{"compound": "CdInSbTe", "space_group": "#160", "system": "O-on-Sb substitution", "method": "r2SCAN+rVV10 with HSE06 band edges", "trap level Et − Ev (0/+1) [eV]": 0.75, "trap depth Ec − Et (0/+1) [eV]": 0.06, "trap level Et − Ev (-1/0) [eV]": 0.79, "trap depth Ec − Et (-1/0) [eV]": 0.03}
{"compound": "zinc-blende ZnSe", "space_group": "F-43m", "system": "Al on Zn's site next to a vacancy of Zn", "method": "DFT-r2SCAN", "trap level Et − Ev (-1/0) [eV]": 0.20}
{"compound": "C₂₈H₂₂N₂O₁₈Sm₂", "space_group": "#2", "system": "H vacancy, site 2i at 0.43 0.39 0.93", "method": "r2SCAN+rVV10 with HSE06 band edges", "remark": "4f levels left out", "trap level Et − Ev (-1/0) [eV]": 2.99, "trap depth Ec − Et (-1/0) [eV]": 1.07}
{"compound": "Ag₂HgSnTe₃S", "space_group": "#8", "system": "F-on-S substitution", "method": "DFT-HSE06", "trap level Et − Ev (0/+1) [eV]": 0.55, "trap depth Ec − Et (0/+1) [eV]": 0.00}